DFT results

Task: estimate the rev-vdW-DF2 result for HMe-amd adsorbed on Al/Rh-terminated RhAl(110) (HMe-amd: N,N'-dimethylacetamidine).
Answer: zero-point energy change on adsorption 0.05 eV, net Bader charge on the adsorbate -0.92 e, work function change on adsorption (one adsorbate per 1.01 nm²) -1.14 eV and highest harmonic wavenumber of the adsorbate 3278 cm-1

Task: estimate the rev-vdW-DF2 result for adsorbed (CH3)3CNH2 on Ir(111).
Answer: zero-point energy change on adsorption 0.05 eV, net Bader charge on the adsorbate 0.22 e, work function change on adsorption (one adsorbate per 1.03 nm²) -1.42 eV and highest harmonic wavenumber of the adsorbate 3331 cm-1

Q: What does rev-vdW-DF2 give for Ni/Si-terminated NiSi(111) with adsorbed CH3NC(CH3)NCH2?
A: The zero-point energy change on adsorption is 0.1 eV, the net Bader charge on the adsorbate is -1.49 e, the work function change on adsorption (one adsorbate per 1.16 nm²) is -1.22 eV and the highest harmonic wavenumber of the adsorbate is 3070 cm-1.

Q: What does rev-vdW-DF2 give for Si2H6 adsorbed on Si-terminated TiSi(210) (axes b < c < a) (remark: an adsorbate has partly split)?
A: The zero-point energy change on adsorption is 0.05 eV, the net Bader charge on the adsorbate is -0.78 e, the work function change on adsorption (one adsorbate per 0.97 nm²) is 0.37 eV and the highest harmonic wavenumber of the adsorbate is 2078 cm-1.

Task: estimate the rev-vdW-DF2 result for MoCl3 on the Mo/Si-terminated (110) surface of tetragonal MoSi2.
Answer: zero-point energy change on adsorption 0.03 eV, net Bader charge on the adsorbate -0.94 e, work function change on adsorption (one adsorbate per 1.25 nm²) 0.32 eV and highest harmonic wavenumber of the adsorbate 327 cm-1

Q: What does rev-vdW-DF2 give for CH3C(CH3)NH adsorbed on Al-terminated Al3Ta(110)?
A: The zero-point energy change on adsorption is 0.04 eV, the net Bader charge on the adsorbate is -0.19 e, the work function change on adsorption (one adsorbate per 1.4 nm²) is -0.96 eV and the highest harmonic wavenumber of the adsorbate is 3330 cm-1.

Q: What does rev-vdW-DF2 give for SiF2 adsorbed on Si-terminated IrSi(011) (axes b < a < c)?
A: The zero-point energy change on adsorption is 0.07 eV, the net Bader charge on the adsorbate is 0.67 e, the work function change on adsorption (one adsorbate per 1.57 nm²) is 0.22 eV and the highest harmonic wavenumber of the adsorbate is 850 cm-1.

Q: What does rev-vdW-DF2 give for Zn(N(CH3)2)(C2H5) adsorbed on W(110) (remark: some starts fell apart, so it may be short-lived)?
A: The zero-point energy change on adsorption is 0.01 eV, the net Bader charge on the adsorbate is -0.34 e, the work function change on adsorption (one adsorbate per 1.14 nm²) is -0.55 eV and the highest harmonic wavenumber of the adsorbate is 2997 cm-1.

Task: estimate the rev-vdW-DF2 result for Zn(C2H5)(acac)/Ni(111) (acac: acetylacetonate) (remark: some starts fell apart, so it may be short-lived).
Answer: zero-point energy change on adsorption -0.06 eV, net Bader charge on the adsorbate -0.56 e, work function change on adsorption (one adsorbate per 1.32 nm²) -0.76 eV and highest harmonic wavenumber of the adsorbate 3031 cm-1

Task: estimate the rev-vdW-DF2 result for Al(dmap)Cl2 adsorbed on Al/Ni-terminated NiAl(110) (dmap: 1-dimethylamino-2-propoxide) (remark: an adsorbate has partly split).
Answer: zero-point energy change on adsorption 0.01 eV, net Bader charge on the adsorbate -0.41 e, work function change on adsorption (one adsorbate per 1.64 nm²) -0.90 eV and highest harmonic wavenumber of the adsorbate 3074 cm-1

Q: What does rev-vdW-DF2 give for adsorbed SiF2 on Mo(321)?
A: The zero-point energy change on adsorption is 0.04 eV, the net Bader charge on the adsorbate is -0.63 e, the work function change on adsorption (one adsorbate per 1.11 nm²) is 0.34 eV and the highest harmonic wavenumber of the adsorbate is 756 cm-1.

Q: What does rev-vdW-DF2 give for MoO2I adsorbed on the (110) facet of Mo5Si3 with Si as the terminating layer?
A: The zero-point energy change on adsorption is 0.03 eV, the net Bader charge on the adsorbate is -1.92 e, the work function change on adsorption (one adsorbate per 1.01 nm²) is -0.06 eV and the highest harmonic wavenumber of the adsorbate is 651 cm-1.

Q: What does rev-vdW-DF2 give for CH3OH/C54-TiSi2(111) (Si-terminated)?
A: The zero-point energy change on adsorption is 0.05 eV, the net Bader charge on the adsorbate is -0.03 e, the work function change on adsorption (one adsorbate per 1.36 nm²) is -0.54 eV and the highest harmonic wavenumber of the adsorbate is 3586 cm-1.

Task: estimate the rev-vdW-DF2 result for CO adsorbate on Al-terminated γ-TiAl (110).
Answer: zero-point energy change on adsorption 0.05 eV, net Bader charge on the adsorbate -2.05 e, work function change on adsorption (one adsorbate per 1.37 nm²) 0.04 eV and highest harmonic wavenumber of the adsorbate 1150 cm-1

Task: estimate the rev-vdW-DF2 result for adsorbed SiI(CH3)3 on Cu(111).
Answer: zero-point energy change on adsorption 0 eV, net Bader charge on the adsorbate 0.09 e, work function change on adsorption (one adsorbate per 0.9 nm²) -1.30 eV and highest harmonic wavenumber of the adsorbate 3034 cm-1

Q: What does rev-vdW-DF2 give for cyclopentadiene (C5H6) on the mixed N/Ti termination of TiN(100)?
A: The zero-point energy change on adsorption is 0.03 eV, the net Bader charge on the adsorbate is -0.06 e, the work function change on adsorption (one adsorbate per 1.07 nm²) is -0.35 eV and the highest harmonic wavenumber of the adsorbate is 3131 cm-1.